First-principles data

With phonons alone in r2SCAN, at 300 K, we obtain for ZrTiN2 [R-3m] a r2SCAN electron mean free path at room temperature of 3.7 nm.
Calculations on CaRh2P2 [I4/mmm, No. 139] with phonons alone in r2SCAN, at 300 K yield a r2SCAN electron mean free path at room temperature of 5.1 nm.
Calculations on LiSr2PdH6 [P4/mmm] with phonons alone in r2SCAN, at 300 K yield a r2SCAN electron mean free path at room temperature of 5.7 nm.
With phonons alone in r2SCAN, at 300 K, we obtain for LaThP2 [P4/mmm, No. 123] a r2SCAN electron mean free path at room temperature of 11.7 nm.
With phonons alone in r2SCAN, at 300 K, we obtain for La4PSe3 [I4/mmm] a r2SCAN electron mean free path at room temperature of 8.5 nm.
Calculations on Pd2PtTl3 [Cccm] with phonons alone in r2SCAN, at 300 K yield a r2SCAN electron mean free path at room temperature of 8.5 nm.
Calculations on LiPdCu4 [P4/mmm, No. 123] with phonons alone in r2SCAN, at 300 K yield a r2SCAN electron mean free path at room temperature of 27.0 nm.
With phonons alone in r2SCAN, at 300 K, we obtain for C49-titanium disilicide a r2SCAN electron mean free path at room temperature of 14.2 nm.
With phonons alone in r2SCAN, at 300 K, we obtain for YbOs2P2 [I4/mmm, No. 139] a r2SCAN electron mean free path at room temperature of 12.9 nm.
Calculations on LuNiSi3 [Cmmm, No. 65] with phonons alone in r2SCAN, at 300 K yield a r2SCAN electron mean free path at room temperature of 9.1 nm.
With phonons alone in r2SCAN, at 300 K, we obtain for ScZrCN [P4/mmm, No. 123] a r2SCAN electron mean free path at room temperature of 39.1 nm.
With phonons alone in r2SCAN, at 300 K, we obtain for TiAl3-type TaNi3 a r2SCAN electron mean free path at room temperature of 14.5 nm.
Calculations on ZrBeSi [P63/mmc, No. 194] with phonons alone in r2SCAN, at 300 K yield a r2SCAN electron mean free path at room temperature of 31.4 nm.
With phonons alone in r2SCAN, at 300 K, we obtain for RbRu2P2 [I4/mmm, No. 139] a r2SCAN electron mean free path at room temperature of 10.1 nm.
Calculations on Ni3Pd3Ge2As [P-62m, No. 189] with phonons alone in r2SCAN, at 300 K yield a r2SCAN electron mean free path at room temperature of 16.4 nm.
Calculations on SrPtBe [P213, No. 198] with phonons alone in r2SCAN, at 300 K yield a r2SCAN electron mean free path at room temperature of 3.7 nm.
Calculations on CaNiAl4 [Cmcm, No. 63] with phonons alone in r2SCAN, at 300 K yield a r2SCAN electron mean free path at room temperature of 12.0 nm.
With phonons alone in r2SCAN, at 300 K, we obtain for Ti2CN [R-3m, No. 166] a r2SCAN electron mean free path at room temperature of 7.0 nm.
Calculations on B2 YbZn with phonons alone in r2SCAN, at 300 K yield a r2SCAN electron mean free path at room temperature of 11.4 nm.
Calculations on LuNbB4 [P6/mmm, No. 191] with phonons alone in r2SCAN, at 300 K yield a r2SCAN electron mean free path at room temperature of 23.7 nm.
Calculations on CaRuB4 [Cmmm, No. 65] with phonons alone in r2SCAN, at 300 K yield a r2SCAN electron mean free path at room temperature of 7.4 nm.
Calculations on Ti6In2H [P-3m1, No. 164] with phonons alone in r2SCAN, at 300 K yield a r2SCAN electron mean free path at room temperature of 2.2 nm.
Calculations on SrPt2Cd2 [P4/mmm, No. 123] with phonons alone in r2SCAN, at 300 K yield a r2SCAN electron mean free path at room temperature of 16.4 nm.
Calculations on LaCuSn [P63/mmc, No. 194] with phonons alone in r2SCAN, at 300 K yield a r2SCAN electron mean free path at room temperature of 22.5 nm.